Computed values

Within PBEsol, BaHfS₃ in #167 (remark: without LO-TO splitting) is found to have a maximum zone-center phonon frequency (no LO-TO splitting) of 442 1/cm.
Within HSE06+D3(BJ), C₅P₄ in #161 is found to have a calculated E_gap of 3.44 eV.
RuAuBi₂O₆ in #146 was studied in r²SCAN (remark: doubtful), where its mean atomic volume equals 14.2 Å³/atom.
NaInS2 in I-42d was studied in r²SCAN, where its softest optical mode frequency at q = 0 (negative if unstable) equals 86.20 1/cm.
Within r²SCAN, Rh₅Pb₃ in #65 is found to have a volumetric mass density of 13.74 g/cm^3, an average distance from each atom to its closest neighbor of 2.758 Å, a cell length a of 7.519 Å, a cell length b of 8.638 Å, a cell parameter along the c axis of 4.229 Å and an average distance from the Pb site to its first coordination shell of 2.888 Å.
Within PET-OMat-S (machine-learned potential), Ga₂AlIn₂As₅ in #160 (in the Ga₂AlIn₂Sb₅ lattice) is found to have a softest optical mode frequency at q = 0 (negative if unstable) of 36.48 1/cm.
Zn4SeS2Te in I-4 (+1% biaxial strain in the (100) plane) was studied in r²SCAN, where its mean atomic volume equals 22.6 Å³/atom.
GeTe₂ in #164 was studied in rVV10 (remark: without LO-TO splitting), where its maximum zone-center phonon frequency (no LO-TO splitting) equals 141 1/cm.
Within HISS, Na₂Ga₂SSe₃ in #5 is found to have a softest optical mode frequency at q = 0 (negative if unstable) of 64.81 1/cm.
Within r²SCAN-L, scheelite LuVO₄ ((110) biaxial strain, ε = -1.2%) is found to have a strain energy per atom of 2.672 meV/atom and a ⟨σ∥⟩ (tension positive) of -2.716 GPa.
KGeAs in P3m1 was studied in PET-OMat-S (machine-learned potential), where its Voigt–Reuss–Hill shear modulus equals 17.09 GPa, its aggregate Young's modulus Y (VRH) equals 42.70 GPa, its c11 equals 58.55 GPa, its c12 equals 16.34 GPa, its c13 equals 14.99 GPa and its c33 equals 47.55 GPa.
Within r²SCAN, CsInBr2 in R-3m (+2.25% biaxial strain in the (0001) plane) is found to have a softest optical mode frequency at q = 0 (negative if unstable) of 16.02 1/cm, a relative permittivity εr (electronic contribution, averaged over directions) of 3.420, a directionally averaged long-wavelength refractive index of 1.849 and an extraordinary minus ordinary refractive index of -0.113.
Within PBEsol, CuAl in #62 is found to have a softest optical mode frequency at q = 0 (negative if unstable) of 52.22 1/cm.
Within r²SCAN+D3(BJ), InGeTe₃ in #162 is found to have a volumetric mass density of 5.892 g/cm^3, an average distance from each atom to its closest neighbor of 2.659 Å, a cell length a of 7.211 Å, a cell parameter along the c axis of 7.138 Å and an average distance from the Te site to its first coordination shell of 2.601 Å.
orthorhombic MgSiN2 in Pna21 (+2.4% uniaxial strain along [100], other dimensions held) was studied in PBEsol, where its softest optical mode frequency at q = 0 (negative if unstable) equals 209.4 1/cm, its relative permittivity εr (electronic contribution, averaged over directions) equals 4.454 and its directionally averaged long-wavelength refractive index equals 2.110.
Within HSE06, La₃NOS₂ in #12 is found to have a calculated lowest direct bandgap of 2.925 eV.
In2MnZnF6 in Fm-3m (+2% biaxial strain in the (110) plane) was studied in OFR2, where its total magnetic moment per atom equals 0.50 Bohr magnetons per atom.
Within BLYP, SnGe in P63mc is found to have a mean atomic volume of 32.3 Å³/atom.
Within RPA@r²SCAN, Pd₂CuGa in #123 is found to have an enthalpy of formation of -0.53 eV per atom.
InAl₂PAs₂ in #44 (P = 4 GPa) was studied in r²SCAN, where its calculated lowest direct bandgap equals 2.140 eV.
CsRbIn₂Br₆ in #8 was studied in PBEsol+D3, where its conduction-band effective mass equals 1.18 mₑ.
Fe2Co in I4/mmm (at 4 GPa) was studied in MACE-MPA-0 (machine-learned potential), where its softest optical mode frequency at q = 0 (negative if unstable) equals 208.0 1/cm.
alpha-Ti in P63/mmc (-2.4% biaxial strain in the (10-10) plane) was studied in r²SCAN, where its near-Fermi-level density of states (DOS, window half-width ≈ 0.2 eV) equals 0.996 states/eV per atom, its average Fermi velocity equals 3.050 10⁵ m/s, its strain energy per atom equals 13.20 meV/atom and its ⟨σ∥⟩ (tension positive) equals -4.773 GPa.
SnHfO3 in R3m was studied in PBEsol (remark: doubtful: two programs disagree under PBEsol), where its direction-averaged CLTE at room temperature equals 1.622 ppm/°C.